First-principles data

With r2SCAN+D3(BJ), we obtain for AsSI (C2/m, #12) a computed smallest direct gap of 1.754 eV.